{"compound": "clean AlN(11-20)", "system": "reaction Zn (adatom) + Al (top layer) → Zn (top layer) + Al (adatom) (an adatom's exchange into the top layer), 1.07 nm² cell", "method": "RPBE//r²SCAN+rVV10", "remark": "not checked against measurements", "net energy change on reaction, ΔE [eV]": 2.43, "best-site reaction energy to the product, among the sites sampled [eV]": 1.96}
{"compound": "CHCHCC(a) → C₂H₂(a) + C2(a) on the molybdenum (321) surface", "method": "optB88-vdW//rev-vdW-DF2", "remark": "not checked against measurements", "Δ_rE for separately adsorbed species [eV]": -0.56}
{"compound": "TiN(111) with NH adsorbed at full coverage in the would-be N positions of the next layer", "system": "reaction N-H* + RuO4 → N* and (RuO4·H)*, A = 0.93 nm² per cell", "method": "RPBE//r²SCAN+rVV10", "remark": "not checked against measurements", "reaction energy before product desorption, relative to the separated reactants [eV]": -1.63}
{"compound": "surface reaction CH₃OH_ads → CH₃O_ads + H_ads on Al₃Sc(111), Al/Sc termination", "method": "r²SCAN+rVV10//rev-vdW-DF2", "remark": "not checked against measurements", "Δ_rE for separately adsorbed species [eV]": -1.37}